We ran transition-state theory on optB88-vdW//r2SCAN+rVV10 (no better than guessing on published processes) on the initial uptake of bis(ethylcyclopentadienyl)ruthenium after the inhibitor (dimethylamino)trimethylsilane (100 Pa; a full layer wherever it stays) on clean W(110) vs. SiOCH modelled as methylated a-SiO2 with 2.8 Si-CH3/nm² and 1.4 OH/nm² (p_precursor = 10 Pa) (remark: r2SCAN+rVV10 missed its lab check on sticking probabilities; first steps on ideal surfaces, not a film's selectivity; one patch of a glass that a learned potential made; the slab may have a lower form; this approach missed its lab check on selectivity; uptake on W(110) may be too high) and found that its log10 of the uptake rate ratio of W(110) to SiOCH at 150 °C is 11.7, its log10 of the uptake rate ratio of W(110) to SiOCH at 250 °C is 8.3 and its log10 of the uptake rate ratio of W(110) to SiOCH at 350 °C is 6.1.